First-principles data

According to HSE06-D3(BJ)//r2SCAN+rVV10, the reaction Sc* + 3 F* + 3 SiBr4(g) → Sc vacancy + ScBr3(g) + 3 SiFBr3(g) at a top Sc atom (originally bonded to 6 F) on six-coordinated surface site of ScF3(100) (1.62 nm² cell) (remark: r2SCAN+rVV10 missed its lab check on which materials etch; includes a rearrangement of the surface; the vacancy's form may be peculiar to r2SCAN+rVV10) has an overall reaction energy per atom removed of 3.95 eV.